{"formula": "Zn12Ag3Ti", "sg": "P4/mmm, no. 123", "xc": "HISS", "N(E) within ~0.4 eV of EF [states/eV per atom]": 0.237}